{"formula": "C1 Ge9 Si2", "sg": "P3m1, trigonal", "case": "neutral V_Ge (site 2 of 9), 48-atom cell", "xc": "r2SCAN+rVV10", "density of states N(E) averaged over approximately EF ± 0.4 eV [states/eV per atom]": 0.145}
{"formula": "As1 Cs1 Mn1", "sg": "P4/nmm, tetragonal", "case": "neutral V_Cs, 24-atom cell, from the pure elements", "xc": "MACE-MPA-0 (machine-learned potential)", "remark": "doubtful: it relaxed to a cell whose proportions differ from the given one's by over 8%", "formation enthalpy [eV]": 0.81}